| Compound | System | Method | Remark | Result |
|---|---|---|---|---|
| pristine C54 TiSi2(001) | N atom (bonded to 2 C and Zr) of intact adsorbed Zr(NMe2)4, θ = 0.64 nm⁻² | r2SCAN ΔSCF on r2SCAN+rVV10 geometries | not checked against measurements; the thin slab distorts; the surface is metastable, as it has a lower form; a bond of the surface opens; the hole is probably overscreened in this small cell; a charge-transfer final state, so the main line may lie higher | N 1s XPS chemical shift vs. N bonded to 2 C and Zr in gas-phase Zr[N(CH3)2]4 (adsorbate-free surface work function added) -0.84 eV; final-state (screening) part of the N 1s shift (relative to N bonded to 2 C and Zr in gaseous Zr(NMe2)4, after adding the adsorbate-free surface's work function) -1.75 eV |
| bare (100)-oriented silicon surface with asymmetric dimers in a primitive (2×2) pattern | N atom (bonded to 2 C and Zr, and to Si of the surface; one of 2 alike) of intact adsorbed Zr(NEtMe)4, θ = 0.42 nm⁻² | HSE06 ΔSCF on r2SCAN+rVV10 geometries | not checked against measurements; partly dissociated, with a bond stretched by over 18% | N 1s binding energy minus that of N bonded to 2 C and Zr in gas-phase Zr(NEtMe)4 1.48 eV |